DFT results

Formula	Symmetry	System	Method	Remark	Result
AgZn2AlS4	I-42m	-	PBEsol	without LO-TO splitting	top zone-centre optical mode 441 cm-1
MgWO₄ (magnesium tungstate)	I4₁/a, #88	-	PBEsol	-	electron effective mass 1.55 m₀
La4Pt2CuAg5	Fmm2	-	BEEF-vdW	-	DOS within ~0.4 eV of EF 0.737 states/eV per atom
YScCuAg	P4mm, #99	on the lattice of YScAuAg	HISS+SOC	-	DOS within ~0.2 eV of EF 0.566 states/eV per atom; mean carrier speed at the Fermi energy 5.130 10⁵ m/s
Hf₃TaCN₃	P4/mmm, #123	-	BEEF-vdW	-	heat of formation -1.39 eV/atom
C₃FN	P2₁/m, #11	-	LDA	-	calculated E_gap 4.54 eV
MgSnTe₂	P3m1, #156	-	BEEF-vdW	-	heat of formation -0.55 eV/atom
η-Ti₃N₂	-	at 10 GPa	PBEsol	without LO-TO splitting	top zone-centre optical mode 593 cm-1